According to ωB97M-V//ωB97X-D3(BJ), gaseous Ru(Me-amd)2⁻ (anion of: bis(N,N'-dimethylacetamidinato)ruthenium) (remark: more diffuse functions might bind the anion more) has a ground-state spin multiplicity of 2.
At the ωB97M-V//ωB97X-D3(BJ) level, gaseous MoCl3Br (name: bromotrichloromolybdenum) shows a ground-state spin multiplicity of 3.
At the ωB97M-V//PBE0-D3(BJ) level, gaseous WO (remark: spin-orbit coupling is treated only roughly; a ground state's spin is unsure) shows a ground-state spin multiplicity of 3.
At the ωB97M-V//PBE0-D3(BJ) level, gaseous Ru(dmamp)2 (dmamp: 1-dimethylamino-2-methyl-2-propoxo) shows a ground-state spin multiplicity of 3.
According to ωB97M-V//ωB97X-D3(BJ), gaseous PtO⁻ (anion of: platinum monoxide) has a ground-state spin multiplicity of 2.
At the ωB97M-V//ωB97X-D3(BJ) level, gaseous SnOI⁻ (anion of: iodooxotin) shows a ground-state spin multiplicity of 1.
At the ωB97M-V//PBE0-D3(BJ) level, gaseous RhI2 (remark: a ground state's spin is unsure) shows a ground-state spin multiplicity of 4.
According to ωB97M-V//ωB97X-D3(BJ), gaseous Mn(EtCp)2 (name: bis(ethylcyclopentadienyl)manganese) (remark: a ground state's spin is unsure) has a ground-state spin multiplicity of 2.
At the ωB97M-V//ωB97X-D3(BJ) level, gaseous NiOCl (name: chlorooxonickel) shows a ground-state spin multiplicity of 4.
According to ωB97M-V//PBE0-D3(BJ), gaseous PtF4 (remark: spin-orbit coupling is treated only roughly) has a ground-state spin multiplicity of 3.
At the ωB97M-V//ωB97X-D3(BJ) level, gaseous CrF2⁻ (anion of: chromium difluoride) shows a ground-state spin multiplicity of 6.
According to ωB97M-V//ωB97X-D3(BJ), gaseous Sn(tBu)⁻ (anion of: (tert-butyl)tin) has a ground-state spin multiplicity of 3.